DFT results

| Compound | Case | Functional | Remark | Ga 1s binding energy shift without final-state effects, relative to the Ga average in the defect-free film [eV] | Initial-state Ga 1s core-level binding energy shift relative to the same atom in the defect-free structure [eV] |
|---|---|---|---|---|---|
| non-crystalline InGaZnO4 | Ga atom (bonded to 5 O; 3.29 Å from the defect) at interstitial H (charge +1; as a hydroxyl; nearest metals Zn at 2.2 Å, Ga at 2.3 Å, In at 2.4 Å, In at 2.6 Å and Zn at 2.7 Å) | r2SCAN | not checked against measurements; a learned potential made the glass; without the cell's charged background, about 0.2 eV higher per unit of positive charge; with the core hole its sign may differ | 0.50 | 0.07 |